First-principles data

r²SCAN+rVV10 gives the reaction Si2H6(g) → SiH3* + SiH3* (dissociative adsorption) at the two atoms of the upper terrace's last dimer (bare Si and bare Si) on otherwise H-terminated Si(001)-(2×1) with rebonded SB steps (4.73 nm² supercell) a Si-Si distance at the transition state (a bond that the reaction forms, shorter of two) of 2.59 Å, a Si-Si distance at the transition state (a bond that the reaction forms, longer of two) of 2.94 Å, a Si-Si distance at the transition state (a bond that the reaction breaks) of 2.47 Å and a lower bound on the transition state's imaginary frequency of 181 cm-1.